[AM05] Ca₅Sr₄Ba₄ (I4/m), (1 0 0) facet, 7.4 Å film (remark: doubtful: it includes the strain energy of another functional's geometry): specific surface energy = 0.6 J m-2
[DFT-r2SCAN] Sr₂GeNAs (P2₁/m), (0 1 0) facet, 3.9 Å film: specific surface energy = 0.5 J m-2